Calculated properties

[DFT (r2SCAN)] Nb2WMo6 (space group C2/m): Fermi-level DOS including spin-orbit effects = 0.48 per eV per atom
[DFT (r2SCAN)] TiPd2Au2 (space group P21/m): Fermi-level DOS including spin-orbit effects = 0.59 per eV per atom